DFT results

With hybrid DFT (HSE06), we obtain for Nb substituting for V (site 2 of 2) in V2WMoSi8 [P2/m] (1 in 4) (remark: doubtful: it includes the strain energy of another functional's geometry) a substitution energy of 0.05 eV. With DFT (LDA), we obtain for Os incorporated on the Fe sublattice (Os_Fe) in Fe2Mn3Ge3 [No. 193] (substitution level 1/8) (remark: doubtful: it includes the strain energy of another functional's geometry) a substitution energy of 0.99 eV. Calculations on Cd substituting for Ca in CaHfN2 [R-3m] (1 in 16) with DFT (r2SCAN) yield a substitution energy of 3.21 eV. With hybrid DFT (HSE06), we obtain for Ag incorporated on the W sublattice (Ag_W) (15-fold site) in pentatungsten trisilicide [No. 15] (substitution level 1/20) a substitution energy of 1.91 eV. Calculations on Ru incorporated on the Fe sublattice (Ru_Fe) in In3Fe2Sr [No. 63] (substitution level 1/8) with DFT (r2SCAN) (remark: not the ground state) yield a substitution energy of -0.53 eV. Calculations on In incorporated on the vanadium sublattice (In_V) in AuPdV2S4 [No. 164] (substitution level 1/8) with DFT (LDA) (remark: doubtful: it includes the strain energy of another functional's geometry) yield a substitution energy of 5.83 eV. With SevenNet-0+D3(BJ) (machine-learned potential), we obtain for Te incorporated on the I sublattice (Te_I) in antimony sulfide iodide [No. 12] (substitution level 1/12) a substitution energy of 1.08 eV. Calculations on Cl incorporated on the S sublattice (Cl_S) in a sheet of YSI (substitution level 1/12) with DFT (LDA) (remark: doubtful: it includes the strain energy of another functional's geometry) yield a substitution energy of 0.68 eV. With hybrid DFT (HSE06), we obtain for Ni substituting for Pt in ZrPtSi [P63mc] (1 in 12) a substitution energy of 0.96 eV. With DFT-PBEsol, we obtain for As incorporated on the Ge sublattice (As_Ge) (9-fold site) in Co2NiGe2 [No. 51] (substitution level 1/12) a substitution energy of 0.19 eV. Calculations on Sr substituting for La in MgLa2GeO6 [R-3] (1 in 6) with PET-OMat-S (machine-learned potential) yield a substitution energy of 3.01 eV. With rev-vdW-DF2, we obtain for Bi substituting for Pb (site 1 of 3) in Pb3CdSn2Se6 [P1] (1 in 6) (remark: doubtful: it includes the strain energy of another functional's geometry) a substitution energy of 0.93 eV.